Simulation summary

Within DFT-LDA, Ba2BiO6Ta [I4/m, #87] (uniaxially strained by +2.4% along [001]) is found to have a volume of 15.2 Å^3/atom. Within PET-OMAD-S+D3(BJ) (machine-learned potential), Al4As6B3N [R3m, #160] is found to have a volume of 16.5 Å^3/atom.